According to rev-vdW-DF2, near-surface N out-diffusion in Ru(101̄1) (initial state: most stable site 2.15–4.3 Å deep, final state: most stable subsurface site down to 2.15 Å, moving atom: the most weakly adsorbed of 3 N per cell (4.5 nm⁻²), others remain adsorbed) (remark: not checked against measurements; not the effective barrier, as the route passes a lower minimum that would trap the atom) has an energy of the saddle point relative to the starting site (without zero-point energy) of 1.23 eV.
At the BEEF-vdW on rescaled rev-vdW-DF2 geometries level, bulkward diffusion of O at tetragonal-phase MoSi₂(110) (Mo/Si termination) (θ_O = 9.3 nm⁻² (5 atoms/cell), least-bound atom, IS: lowest subsurface minimum at depth ≤ 2.15 Å, FS: lowest minimum at depth 2.15–4.3 Å, rest of the adlayer still adsorbed) (remark: not checked against measurements; metastable, as a structure with a displaced host atom lies lower; the saddle leads to a state with a displaced host atom; not the effective barrier, as the route passes a lower minimum that would trap the atom) shows an energy of the saddle point relative to the starting site (without zero-point energy) of 2.74 eV.